Calculated properties

With r2SCAN meta-GGA, we obtain for Mg8RhIn5 (space group I-4) an interband ε2 (3 eV) of 7.3 and an interband ε2 (5 eV) of 1.8. Calculations on CsCl-type VRu with r2SCAN meta-GGA yield an interband ε2 (0.5 eV) of 37, an interband ε2 (0.75 eV) of 25, an interband ε2 (1 eV) of 24, an interband ε2 (1.25 eV) of 29, an interband ε2 (1.5 eV) of 30 and an interband ε2 (2 eV) of 33.